| Crystal | Case | Theory | Remark | C_Q(⁶⁷Zn) [MHz] |
|---|---|---|---|---|
| amorphous phase of InGaZnO4 (270 K/ps quench) | Zn atom (bonded to 4 O; 3.18 Å from the defect) at interstitial H (charge -1; as a hydroxyl; nearest metals Ga at 2.3 Å, Ga at 2.3 Å, Zn at 2.4 Å, Zn at 2.5 Å and In at 3.2 Å) | HSE06 on r2SCAN geometries | such values missed their lab check; a learned potential made the glass; metals trap two of the electrons, and in HSE06 such forms are almost never as stable as charge +1; includes a lasting rearrangement of the glass | -21.7 |